DFT results

When SrNb4O8 [P63/mmc] (no spin) is calculated with DFT-r2SCAN, the ΔHf is -2.78 eV per atom.
We ran DFT-r2SCAN on CuN3Th2 [Immm] and found that its average volume per atom is 14.7 A^3/atom.
When LiNa14 [I4/m] is calculated with DFT-r2SCAN, the ρ_calc is 1.00 g/cm³, the decomposition energy (negative if stable) is 7 meV atom⁻¹, the atomization energy per atom is 1.10 eV per atom and the DOS at the Fermi level is 0.46 per eV per atom.
When the (112) face of BaInPdPtTl [P4/nmm] is calculated with RPBE (remark: on (112), C next to Pt, O to Ba, In and Pd), the E_ads(dissociated CO2, adjacent fragments, RPBE) is 0.14 eV.